gas-phase dissociative ionization e⁻ + InMe2(NMe2) → InMe(NMe2)⁺ + CH3 + 2 e⁻
functional: CCSD(T)//ωB97X-D3(BJ)
remark: not checked against measurements
thermochemical threshold energy at 0 K: 8.87 eV

silicon–carbon bond cleavage by HF under aqueous conditions for SiC or SiCO modeled as the cluster Si(OH)2F-CH2SiH3, direct mechanism with no adduct intermediate, 3 additional explicit waters, etchant concentration 1 mol/L
functional: DLPNO-CCSD(T)/CBS//B3LYP-D4 plus ωB97M-V/SMD solvation
remark: this method missed its lab check
Gibbs energy of the reactant complex relative to the separated reactants (25 °C): 22.9 kJ/mol
Gibbs energy of the transition state relative to the separated reactants (Si-F forms, Si-C breaks and 3 H transfers, 25 °C): 162.8 kJ/mol
Gibbs energy of the product complex relative to the separated reactants (25 °C): -76.3 kJ/mol